DFT results

PBEsol, harmonic run on Au3Ho in Pmmn, No. 59 finished: Au-sublattice mean force constant with the PBEsol functional = 84 N/m
PBEsol, harmonic run on Sm2Au2Cd in P4/mbm finished: Au-sublattice mean force constant with the PBEsol functional = 86 N/m